First-principles data

When calcite-type VBO<sub>3</sub> (R-3c) is calculated with GGA-PBEsol, the lowest optical-branch frequency at the BZ center (negative for an imaginary mode) is 249.9 cm-1. When an atomically thin sheet of SiP (isotropic in-plane strain of +1%) is calculated with GGA-PBEsol, the CBM depth below vacuum is 4.05 eV.